DFT results

* gaseous Ru(EtCp)Et, name: ethyl(ethylcyclopentadienyl)ruthenium: binary-encounter-Bethe (BEB) theory on Hartree-Fock orbitals with an ωB97M-V threshold (remark: not checked against measurements; Hartree-Fock's electronic state may differ from DFT's) electron-impact total ionization cross section (TICS) at 8 eV 0.395 Å², electron-impact total ionization cross section (TICS) at 10 eV 1.16 Å², electron-impact total ionization cross section (TICS) at 12 eV 2.66 Å², electron-impact total ionization cross section (TICS) at 15 eV 5.30 Å², electron-impact total ionization cross section (TICS) at 20 eV 11.0 Å², electron-impact total ionization cross section (TICS) at 30 eV 19.5 Å²
* gaseous Ru(C6H6)2, name: bis(benzene)ruthenium: binary-encounter-Bethe (BEB) theory on Hartree-Fock orbitals with an ωB97M-V threshold (remark: not checked against measurements; Hartree-Fock's electronic state may differ from DFT's) electron-impact total ionization cross section (TICS) at 8 eV 0.534 Å², electron-impact total ionization cross section (TICS) at 10 eV 1.61 Å², electron-impact total ionization cross section (TICS) at 12 eV 3.50 Å², electron-impact total ionization cross section (TICS) at 15 eV 6.97 Å², electron-impact total ionization cross section (TICS) at 20 eV 13.3 Å², electron-impact total ionization cross section (TICS) at 30 eV 22.8 Å²
* gaseous Co(EtCp), name: (ethylcyclopentadienyl)cobalt: binary-encounter-Bethe (BEB) theory on Hartree-Fock orbitals with an ωB97M-V threshold (remark: not checked against measurements; Hartree-Fock's electronic state may differ from DFT's) electron-impact total ionization cross section (TICS) at 8 eV 0.463 Å², electron-impact total ionization cross section (TICS) at 10 eV 1.28 Å², electron-impact total ionization cross section (TICS) at 12 eV 2.32 Å², electron-impact total ionization cross section (TICS) at 15 eV 3.87 Å², electron-impact total ionization cross section (TICS) at 20 eV 7.27 Å², electron-impact total ionization cross section (TICS) at 30 eV 12.5 Å²
* gaseous TaO(OMe), name: methoxooxotantalum: binary-encounter-Bethe (BEB) theory on Hartree-Fock orbitals with an ωB97M-V threshold (remark: not checked against measurements; Hartree-Fock's electronic state may differ from DFT's; spin-contaminated) electron-impact total ionization cross section (TICS) at 8 eV 0.165 Å², electron-impact total ionization cross section (TICS) at 10 eV 0.821 Å², electron-impact total ionization cross section (TICS) at 12 eV 1.39 Å², electron-impact total ionization cross section (TICS) at 15 eV 2.42 Å², electron-impact total ionization cross section (TICS) at 20 eV 4.45 Å², electron-impact total ionization cross section (TICS) at 30 eV 7.38 Å²
* gaseous Nb(NtBu)(OH), name: (tert-butylimido)(hydroxo)niobium: binary-encounter-Bethe (BEB) theory on Hartree-Fock orbitals with an ωB97M-V threshold (remark: not checked against measurements; Hartree-Fock's electronic state may differ from DFT's; a ground state's spin is unsure) electron-impact total ionization cross section (TICS) at 8 eV 0.343 Å², electron-impact total ionization cross section (TICS) at 10 eV 0.936 Å², electron-impact total ionization cross section (TICS) at 12 eV 1.80 Å², electron-impact total ionization cross section (TICS) at 15 eV 3.65 Å², electron-impact total ionization cross section (TICS) at 20 eV 7.81 Å², electron-impact total ionization cross section (TICS) at 30 eV 13.7 Å²
* gaseous Si(NMe2)3, name: tris(dimethylamido)silicon: binary-encounter-Bethe (BEB) theory on Hartree-Fock orbitals with an ωB97M-V threshold (remark: not checked against measurements) electron-impact total ionization cross section (TICS) at 8 eV 0.427 Å², electron-impact total ionization cross section (TICS) at 10 eV 0.955 Å², electron-impact total ionization cross section (TICS) at 12 eV 1.99 Å², electron-impact total ionization cross section (TICS) at 15 eV 3.94 Å², electron-impact total ionization cross section (TICS) at 20 eV 9.28 Å², electron-impact total ionization cross section (TICS) at 30 eV 17.6 Å²
* gaseous RuCp(dmpd), name: (cyclopentadienyl)(2,4-dimethylpentadienyl)ruthenium: binary-encounter-Bethe (BEB) theory on Hartree-Fock orbitals with an ωB97M-V threshold (remark: not checked against measurements; Hartree-Fock's electronic state may differ from DFT's) electron-impact total ionization cross section (TICS) at 8 eV 0.277 Å², electron-impact total ionization cross section (TICS) at 10 eV 1.15 Å², electron-impact total ionization cross section (TICS) at 12 eV 2.94 Å², electron-impact total ionization cross section (TICS) at 15 eV 6.04 Å², electron-impact total ionization cross section (TICS) at 20 eV 12.9 Å², electron-impact total ionization cross section (TICS) at 30 eV 23.1 Å²
* gaseous Al(MeCp)Me2, name: dimethyl(methylcyclopentadienyl)aluminium: binary-encounter-Bethe (BEB) theory on Hartree-Fock orbitals with an ωB97M-V threshold (remark: not checked against measurements) electron-impact total ionization cross section (TICS) at 8 eV 0.0104 Å², electron-impact total ionization cross section (TICS) at 10 eV 0.566 Å², electron-impact total ionization cross section (TICS) at 12 eV 1.54 Å², electron-impact total ionization cross section (TICS) at 15 eV 3.57 Å², electron-impact total ionization cross section (TICS) at 20 eV 8.46 Å², electron-impact total ionization cross section (TICS) at 30 eV 15.5 Å²
* gaseous InMe(NMe2), name: (dimethylamido)(methyl)indium: binary-encounter-Bethe (BEB) theory on Hartree-Fock orbitals with an ωB97M-V threshold (remark: not checked against measurements) electron-impact total ionization cross section (TICS) at 8 eV 0.135 Å², electron-impact total ionization cross section (TICS) at 10 eV 0.700 Å², electron-impact total ionization cross section (TICS) at 12 eV 1.49 Å², electron-impact total ionization cross section (TICS) at 15 eV 2.88 Å², electron-impact total ionization cross section (TICS) at 20 eV 6.09 Å², electron-impact total ionization cross section (TICS) at 30 eV 10.6 Å²
* gaseous Sb(SiMe3)3, name: tris(trimethylsilyl)antimony: binary-encounter-Bethe (BEB) theory on Hartree-Fock orbitals with an ωB97M-V threshold (remark: not checked against measurements) electron-impact total ionization cross section (TICS) at 8 eV 0.247 Å², electron-impact total ionization cross section (TICS) at 10 eV 1.45 Å², electron-impact total ionization cross section (TICS) at 12 eV 3.16 Å², electron-impact total ionization cross section (TICS) at 15 eV 7.05 Å², electron-impact total ionization cross section (TICS) at 20 eV 16.8 Å², electron-impact total ionization cross section (TICS) at 30 eV 29.9 Å²
* gaseous BHMe, name: hydrido(methyl)boron: binary-encounter-Bethe (BEB) theory on Hartree-Fock orbitals with an ωB97M-V threshold (remark: not checked against measurements) electron-impact total ionization cross section (TICS) at 8 eV 0.0171 Å², electron-impact total ionization cross section (TICS) at 10 eV 0.310 Å², electron-impact total ionization cross section (TICS) at 12 eV 0.575 Å², electron-impact total ionization cross section (TICS) at 15 eV 0.997 Å², electron-impact total ionization cross section (TICS) at 20 eV 2.27 Å², electron-impact total ionization cross section (TICS) at 30 eV 4.07 Å²
* gaseous Y(EtCp)2, name: bis(ethylcyclopentadienyl)yttrium: binary-encounter-Bethe (BEB) theory on Hartree-Fock orbitals with an ωB97M-V threshold (remark: not checked against measurements; Hartree-Fock's electronic state may differ from DFT's) electron-impact total ionization cross section (TICS) at 8 eV 2.54 Å², electron-impact total ionization cross section (TICS) at 10 eV 4.29 Å², electron-impact total ionization cross section (TICS) at 12 eV 6.37 Å², electron-impact total ionization cross section (TICS) at 15 eV 9.49 Å², electron-impact total ionization cross section (TICS) at 20 eV 16.5 Å², electron-impact total ionization cross section (TICS) at 30 eV 26.9 Å²
* gaseous TeMe(NHMe), name: methyl(methylamido)tellurium: binary-encounter-Bethe (BEB) theory on Hartree-Fock orbitals with an ωB97M-V threshold (remark: not checked against measurements) electron-impact total ionization cross section (TICS) at 8 eV 0.00687 Å², electron-impact total ionization cross section (TICS) at 10 eV 0.740 Å², electron-impact total ionization cross section (TICS) at 12 eV 1.72 Å², electron-impact total ionization cross section (TICS) at 15 eV 3.25 Å², electron-impact total ionization cross section (TICS) at 20 eV 6.11 Å², electron-impact total ionization cross section (TICS) at 30 eV 10.0 Å²
* gaseous Ru(CO)4(NCMe), name: (acetonitrile)tetracarbonylruthenium: binary-encounter-Bethe (BEB) theory on Hartree-Fock orbitals with an ωB97M-V threshold (remark: not checked against measurements; Hartree-Fock's electronic state may differ from DFT's) electron-impact total ionization cross section (TICS) at 8 eV 0.210 Å², electron-impact total ionization cross section (TICS) at 10 eV 0.996 Å², electron-impact total ionization cross section (TICS) at 12 eV 1.86 Å², electron-impact total ionization cross section (TICS) at 15 eV 3.16 Å², electron-impact total ionization cross section (TICS) at 20 eV 6.38 Å², electron-impact total ionization cross section (TICS) at 30 eV 13.1 Å²
* gaseous SiMe(OEt)2, name: diethoxo(methyl)silicon: binary-encounter-Bethe (BEB) theory on Hartree-Fock orbitals with an ωB97M-V threshold (remark: not checked against measurements) electron-impact total ionization cross section (TICS) at 8 eV 0.145 Å², electron-impact total ionization cross section (TICS) at 10 eV 0.476 Å², electron-impact total ionization cross section (TICS) at 12 eV 0.765 Å², electron-impact total ionization cross section (TICS) at 15 eV 1.96 Å², electron-impact total ionization cross section (TICS) at 20 eV 5.87 Å², electron-impact total ionization cross section (TICS) at 30 eV 12.1 Å²
* gaseous FeCp, name: (cyclopentadienyl)iron: binary-encounter-Bethe (BEB) theory on Hartree-Fock orbitals with an ωB97M-V threshold (remark: not checked against measurements; Hartree-Fock's electronic state may differ from DFT's; a ground state's spin is unsure) electron-impact total ionization cross section (TICS) at 8 eV 0.405 Å², electron-impact total ionization cross section (TICS) at 10 eV 1.32 Å², electron-impact total ionization cross section (TICS) at 12 eV 2.45 Å², electron-impact total ionization cross section (TICS) at 15 eV 3.86 Å², electron-impact total ionization cross section (TICS) at 20 eV 6.59 Å², electron-impact total ionization cross section (TICS) at 30 eV 10.5 Å²
* gaseous Mo(C4H6)(CO)2, name: (butadiene)dicarbonylmolybdenum: binary-encounter-Bethe (BEB) theory on Hartree-Fock orbitals with an ωB97M-V threshold (remark: not checked against measurements; Hartree-Fock's electronic state may differ from DFT's) electron-impact total ionization cross section (TICS) at 8 eV 0.181 Å², electron-impact total ionization cross section (TICS) at 10 eV 1.13 Å², electron-impact total ionization cross section (TICS) at 12 eV 2.34 Å², electron-impact total ionization cross section (TICS) at 15 eV 4.21 Å², electron-impact total ionization cross section (TICS) at 20 eV 7.96 Å², electron-impact total ionization cross section (TICS) at 30 eV 14.0 Å²
* gaseous Ru(CO)4(PH3), name: tetracarbonyl(phosphine)ruthenium: binary-encounter-Bethe (BEB) theory on Hartree-Fock orbitals with an ωB97M-V threshold (remark: not checked against measurements; Hartree-Fock's electronic state may differ from DFT's) electron-impact total ionization cross section (TICS) at 8 eV 0.0270 Å², electron-impact total ionization cross section (TICS) at 10 eV 0.546 Å², electron-impact total ionization cross section (TICS) at 12 eV 1.23 Å², electron-impact total ionization cross section (TICS) at 15 eV 2.48 Å², electron-impact total ionization cross section (TICS) at 20 eV 5.58 Å², electron-impact total ionization cross section (TICS) at 30 eV 11.7 Å²
* gaseous AlCl2(NH3), name: amminedichloroaluminium: binary-encounter-Bethe (BEB) theory on Hartree-Fock orbitals with an ωB97M-V threshold (remark: not checked against measurements) electron-impact total ionization cross section (TICS) at 8 eV 0.183 Å², electron-impact total ionization cross section (TICS) at 10 eV 0.640 Å², electron-impact total ionization cross section (TICS) at 12 eV 1.05 Å², electron-impact total ionization cross section (TICS) at 15 eV 2.82 Å², electron-impact total ionization cross section (TICS) at 20 eV 5.70 Å², electron-impact total ionization cross section (TICS) at 30 eV 9.45 Å²
* gaseous AlH(NH3), name: amminehydridoaluminium: binary-encounter-Bethe (BEB) theory on Hartree-Fock orbitals with an ωB97M-V threshold (remark: not checked against measurements) electron-impact total ionization cross section (TICS) at 8 eV 0.739 Å², electron-impact total ionization cross section (TICS) at 10 eV 1.92 Å², electron-impact total ionization cross section (TICS) at 12 eV 2.89 Å², electron-impact total ionization cross section (TICS) at 15 eV 4.20 Å², electron-impact total ionization cross section (TICS) at 20 eV 5.73 Å², electron-impact total ionization cross section (TICS) at 30 eV 7.47 Å²
* gaseous Zr(iPr)(OMe)3, name: isopropyltrimethoxozirconium: binary-encounter-Bethe (BEB) theory on Hartree-Fock orbitals with an ωB97M-V threshold (remark: not checked against measurements; Hartree-Fock's electronic state may differ from DFT's) electron-impact total ionization cross section (TICS) at 8 eV 0.0147 Å², electron-impact total ionization cross section (TICS) at 10 eV 0.462 Å², electron-impact total ionization cross section (TICS) at 12 eV 0.922 Å², electron-impact total ionization cross section (TICS) at 15 eV 3.05 Å², electron-impact total ionization cross section (TICS) at 20 eV 8.10 Å², electron-impact total ionization cross section (TICS) at 30 eV 16.1 Å²
* gaseous Cu(nacnac)(PH3), name: (N,N'-dimethyl-2,4-pentanediiminato)(phosphine)copper: binary-encounter-Bethe (BEB) theory on Hartree-Fock orbitals with an ωB97M-V threshold (remark: not checked against measurements; Hartree-Fock's electronic state may differ from DFT's) electron-impact total ionization cross section (TICS) at 8 eV 0.555 Å², electron-impact total ionization cross section (TICS) at 10 eV 1.27 Å², electron-impact total ionization cross section (TICS) at 12 eV 2.22 Å², electron-impact total ionization cross section (TICS) at 15 eV 4.14 Å², electron-impact total ionization cross section (TICS) at 20 eV 9.52 Å², electron-impact total ionization cross section (TICS) at 30 eV 17.9 Å²
* gaseous Sn(hmds)2, name: bis(bis(trimethylsilyl)amido)tin: binary-encounter-Bethe (BEB) theory on Hartree-Fock orbitals with an ωB97M-V threshold (remark: not checked against measurements) electron-impact total ionization cross section (TICS) at 8 eV 0.0383 Å², electron-impact total ionization cross section (TICS) at 10 eV 0.591 Å², electron-impact total ionization cross section (TICS) at 12 eV 1.87 Å², electron-impact total ionization cross section (TICS) at 15 eV 6.28 Å², electron-impact total ionization cross section (TICS) at 20 eV 19.1 Å², electron-impact total ionization cross section (TICS) at 30 eV 37.0 Å²
* gaseous Ni(CO)2(N2), name: dicarbonyl(dinitrogen)nickel: binary-encounter-Bethe (BEB) theory on Hartree-Fock orbitals with an ωB97M-V threshold (remark: not checked against measurements; its ionization threshold is unsure; Hartree-Fock's electronic state may differ from DFT's) electron-impact total ionization cross section (TICS) at 8 eV 0.0103 Å², electron-impact total ionization cross section (TICS) at 10 eV 0.150 Å², electron-impact total ionization cross section (TICS) at 12 eV 0.401 Å², electron-impact total ionization cross section (TICS) at 15 eV 0.905 Å², electron-impact total ionization cross section (TICS) at 20 eV 2.18 Å², electron-impact total ionization cross section (TICS) at 30 eV 5.41 Å²